First-principles data

| Formula | System | Theory | Remark | Stable charge q between the valence and conduction band edges of a-InGaZnO4 [e] |
|---|---|---|---|---|
| Ge_Ga point defect close to the interface of amorphous Al2O3 on amorphous InGaZnO4 | 2.2 Å into the amorphous InGaZnO4 from interface 1 | DFT-r2SCAN | one site in one model; shallow levels aren't counted | 1 |
| V_O with added F near the a-HfO2/a-InGaZnO4 interface | 1.0 Å into the amorphous InGaZnO4 from interface 1 | DFT-r2SCAN | one site in one model; shallow levels aren't counted; includes a wider rearrangement of the stack | 1 |